DFT results

formula; system; functional; remark; effective correlation energy U for charge state 0 [eV]
amorphous O₀.₆Al₀.₄; Zr_Al defect, ⟨…⟩ over sites; HSE06; "this method failed its lab check; a learned potential made the glass"; 0.52